Neutral Va_Fe (next to 8 Fe, 2 Ni, 1 Pd and 1 Pt) in Fe₉PtPdNi intermetallic (Pm) (24-atom cell, from the pure elements) was studied in vdW-DF2 (remark: doubtful: it includes the strain energy of another functional's geometry), where its formation energy E_f equals 0.57 eV. Al_V in zircon-type VYO₄ (1 in 6) was studied in GGA-PBEsol, where its energy of substitution equals 4.74 eV. Within LDA, a (100) slab of CaMgIn intermetallic (P4/nmm) (17.8 Å film) (remark: doubtful: it includes the strain energy of another functional's geometry) is found to have a specific surface energy of 0.84 J m-2. Ti2NAs (R3m) was studied in SG4, where its DOS within ~0.4 eV of EF equals 0.295 states/eV per atom.